[PBE0] AgLiWO4 in I-4, #82: computed min. direct gap = 5.739 eV
[r2SCAN meta-GGA] CdZnGeSe4 in I-4, #82, (001) in-plane biaxial strain of -1.5%: computed min. direct gap = 1.330 eV